Compound; Case; Functional; Remark; Metal off-centring along the M–O chain axis [Å]
TaOClI monolayer adopting the NbOI2 structure, bridging Cl and I alternating, metals dimerized across Cl; initialized with a polar distortion and relaxed; r2SCAN meta-GGA; "the same calculation in r2SCAN+rVV10 missed its lab check; it has no polar well"; 0.000